* Co$_{2}$PdNi$_{2}$, (10$\bar{1}$1)-oriented film, thickness: approx. 9 Å, indexing: ordered cell: DFT-PBEsol work function Φ 4.8 eV
* orthorhombic HgZn$_{3}$STe$_{3}$ in #38: r2SCAN+rVV10 hole effective mass (harmonic mean over directions) 0.171 mₑ
* hexagonal Hf$_{2}$IrAl$_{3}$ in #194: PET-OMat-S (machine-learned potential) VRH shear modulus G 88.32 GPa, Hill Young's modulus E$_{H}$ 220.8 GPa, elastic stiffness constant C$_{11}$ 251.3 GPa, elastic stiffness constant C$_{12}$ 86.17 GPa, elastic stiffness constant C$_{13}$ 101.6 GPa, elastic stiffness constant C$_{33}$ 242.6 GPa
* (110) cubic NaSrAs surface in #216, thickness t = 15.1 Å: HISS+SOC calculated electronic band gap 1.6 eV
* hexagonal Zr$_{5}$CuSb$_{3}$ in #193, neutral missing copper atom (v$_{Cu}$), 36-atom supercell, referenced to the pure elements: DFT-HSE06 (remark: doubtful: it includes the strain energy of another functional's geometry) formation energy E$_{f}$ 0.9 eV
* NbRh in P4/mmm, (101) surface, 6.8 Å film: HSE12s+SOC (remark: doubtful: it includes the strain energy of another functional's geometry) surface energy per unit area 2.5 J m-2
* (10$\bar{1}$1) rhombohedral Cu$_{3}$Al$_{2}$ surface in #166, thickness t = 4.7 Å: EAM (force field) surface energy per unit area 1.3 J m-2
* zinc-blende ZnSe in #216, carbon on the selenium site (C$_{Se}$), dopant: C, 12.5%: DFT-HSE06 (remark: doubtful: the cells may be in different spin or electronic states, so their differences needn't come from the stated change) calculated maximum gap around the Fermi energy 2.202 eV, total spin magnetic moment of the cell 0.298 Bohr magnetons, maximum site-projected spin moment 0.107 Bohr magnetons; vs observed: undoped ZnSe (sphalerite, F-43m): band gap = 2.58 eV (at Γ)
* Ta3B2 in P4/mbm, (101) surface, 4.3 Å film: PET-OMat-S (machine-learned potential) surface energy per unit area 3.4 J m-2
* trigonal Sc$_{9}$Bi$_{3}$C$_{2}$N in #164: PET-OMat-S (machine-learned potential) compression modulus 91 GPa
* cubic MgYAuAg in #216: DFT-r2SCAN elastic stiffness constant C$_{44}$ 18.26 GPa, VRH Poisson's ratio 0.395, polycrystalline longitudinal elastic wave velocity v$_{l}$ 3.572 km/s, S-wave velocity of the polycrystalline material 1.491 km/s, θ$_{D}$^el 182.8 K
* (110) orthorhombic Cs$_{2}$Rh$_{2}$NiS$_{4}$ surface in #69, thickness t = 5.1 Å: DFT-PBEsol average nearest-neighbor distance 2.452 Å, slab thickness d between the centres of the outermost atoms 5.402 Å, minimum distance between any two atoms 2.164 Å